BeRaSiS4 (I-4)
functional: r2SCAN meta-GGA
formation energy per atom: -1.43 eV atom⁻¹